| formula | symmetry | method | remark | result |
|---|---|---|---|---|
| SrLa₂H₈ | #71 | DFT-HSE06 | - | volume 12 Å3/atom |
| AuAtO₂ | #12 | r2SCAN+D4 | - | magnetic moment 0.0 μB per atom |
| EuNbO4 | I41/a | DFT-r2SCAN | the magnetic order is undecided | magnetic moment 1.0 μB per atom |
| PbSnS2 | P21/m | DFT-HSE06 | - | calculated minimum direct band gap 1.54 eV |
| MnZn₇ | #225 | DFT-r2SCAN | - | crystallographic density D_x 7.64 g cm⁻³; signed distance to the hull of all other phases (positive above) 12 meV/atom; cohesive energy E_c 1.73 eV per atom; Fermi-level density of states 0.28 per eV per atom |
| CsSn₂I₅ | #65 | r2SCAN+rVV10 | - | volume 44 Å3/atom |
| Lu₈Te | #189 | DFT-r2SCAN | - | shear modulus G 39 GPa; elastic modulus (E) 94 GPa |
| NaMoReO₆ | #129 | DFT-PBE | - | crystallographic density D_x 5.90 g cm⁻³; signed distance to the hull of all other phases (positive above) 33 meV/atom; cohesive energy E_c 5.63 eV per atom; Fermi-level density of states 0.25 per eV per atom |
| EuB₂O₂F₄ | #1 | DFT-r2SCAN | - | calculated minimum direct band gap 2.16 eV |
| Ba3In2O5Cl2 | I4/mmm | DFT-HSE06 | - | calculated bandgap 3.0 eV |
| NaAgSe | #129 | DFT-HSE06 | - | calculated minimum direct band gap 1.26 eV |
| Cs₂BrCl | #123 | r2SCAN+rVV10 | - | volume 36 Å3/atom |
| AlCl₂F | #71 | an optimally tuned hybrid | - | calculated bandgap 9.1 eV |
| GeP₂H₂ | #43 | DFT-r2SCAN | - | crystallographic density D_x 2.64 g cm⁻³; signed distance to the hull of all other phases (positive above) 37 meV/atom; cohesive energy E_c 3.06 eV per atom |
| Pb₂FeVO₆ | #123 | r2SCAN+U | - | site magnetic moment (max.) 3.83 μB; saturation magnetisation μ_0M_s 0.00 T; unsigned degree of spin polarisation at E_F 0.0 %; energy of the lowest non-ferromagnetic order relative to the ferromagnetic state -227 meV per magnetic atom |
| LuTaOs₂Si | #127 | DFT-PBE | - | E_f -0.3 eV per atom |